Q: What does HSE06 hybrid DFT give for LaPdSn in P31m?
A: The density of electronic states g(E) within roughly 0.4 eV on either side of the Fermi level is 0.275 states/eV per atom.

Task: estimate the r2SCAN meta-GGA result for a neutral In monovacancy (site 3 of 3) in SrPd₆In₆ in C2/m (26-atom cell, from the pure elements).
Answer: defect formation enthalpy ΔHf 1.79 eV

Q: What does rMS-RPBEl give for a neutral Hf monovacancy in HfRhPdSn in F4̄3m (32-atom cell)?
A: The density of electronic states g(E) within roughly 0.4 eV on either side of the Fermi level is 0.592 states/eV per atom.

Q: What does OFR2 give for Sc₃WHf₃N₈ in R3̄m?
A: The density of electronic states g(E) within roughly 0.4 eV on either side of the Fermi level is 0.295 states/eV per atom.

Task: estimate the WC result for Mg2Sn3O8 in C2/m.
Answer: electron effective mass 0.27 mₑ

Task: estimate the r²SCAN+rVV10 result for Sr₂PbSnO₆(010) in P2₁/c (8.8 Å film).
Answer: IP 6.28 eV

Task: estimate the DFT-LDA result for Cl substituting for O in Cs2Rb2OBr2 in I4/mmm (1 in 5) (remark: doubtful: it includes the strain energy of another functional's geometry).
Answer: substitutional energy -0.02 eV

Task: estimate the PET-MAD-S 1.6+D3(BJ) (machine-learned potential) result for CsAlSe₂ in Ama2 (remark: without LO-TO splitting).
Answer: ω_max(Γ) 454 cm-1